Computed values

When double perovskite La2MnTiO6 is calculated with DFT (r2SCAN), the cell volume per atom is 12.7 Å³/atom.
We ran DFT (r2SCAN) on KNaBe2F6 (P21) and found that its cell volume per atom is 14.2 Å³/atom.
We ran DFT (r2SCAN) on B1 Rh3 Sm1 (Pm-3m, #221) and found that its ρ_calc is 10.48 g/cm³, its energy relative to competing phases is -55 meV per atom and its total density of states (TDOS) at E_F is 0.55 per eV per atom.
When Co1 Gd1 O4 Sr1 (I4mm, #107) is calculated with r²SCAN+U, the cell volume per atom is 12.1 Å³/atom.
When Cs1 N1 Zn1 (Cmcm, #63) is calculated with AFQMC on cohesion (with the RPA's size correction), the E_coh (AFQMC) is 2.33 eV per atom and the fraction of the cohesive energy due to electron correlation is 74 %.
When Ba1 Ca1 Cd1 Sb2 (Cmc21, #36) is calculated with DFT (PBE), the enthalpy of formation is -0.90 eV per atom.
When KSnCl3 (Pnma) is calculated with r²SCAN+rVV10, the ρ_calc is 3.19 g/cm³, the energy relative to competing phases is 1 meV per atom and the E_coh is 3.33 eV per atom.
We ran DFT (r2SCAN) on La-123 (Pmmm, #47) and found that its ρ_calc is 6.65 g/cm³, its energy relative to competing phases is 5 meV per atom, its E_coh is 5.07 eV per atom and its total density of states (TDOS) at E_F is 0.23 per eV per atom.